First-principles data

At the r²SCAN on HSE06 geometries level, a palladium atom occupying an aluminum lattice site in 2H-aluminium nitride (charge -2, spin 1/2, about Cs symmetry, nucleus: Al with 4 N at 1.82 to 1.92 Å, 3.09 Å from the atom with the most spin) (remark: the isotropic part lacks core polarization) shows an isotropic component of the aluminum-27 hyperfine interaction of -6.54 MHz and a ²⁷Al dipolar hyperfine coupling b (A∥ = a_iso + 2b) of 0.48 MHz.